CuCd2InS4 (space group I-42m, #121)
functional: derived from the RPA on formation and cohesion (on PBEsol's orbitals)
RPA formation energy per S atom: -1.36 eV

chalcopyrite CuGaS2 (space group I-42d, #122)
functional: derived from the RPA on formation and cohesion (on PBEsol's orbitals)
RPA formation energy per S atom: -1.44 eV

SnTe2S6 (space group R-3, #148)
functional: derived from the RPA on formation and cohesion (on PBEsol's orbitals)
RPA formation energy per S atom: -0.18 eV

Cu2ZnSiS4 (space group Pmn21)
functional: derived from the RPA on formation and cohesion (on PBEsol's orbitals)
RPA formation energy per S atom: -1.37 eV